Computed values

hydroxylated α-cristobalite SiO$_2$(101) (single silanols, 4.9 OH/nm²), band of the O-H stretch of weakly hydrogen-bonded OH bonded to Si (the higher in wavenumber of 2 such; 3 modes per cell) at the reacting site before the step O-H* + Hf(OMe)4 → O-Hf(OMe)3* + MeOH, cell area 1.6 nm²; PBEsol (remark: not checked against measurements; rough, from few k-points); sum of the two in-plane components of the infrared intensity per cell 1200 km/mol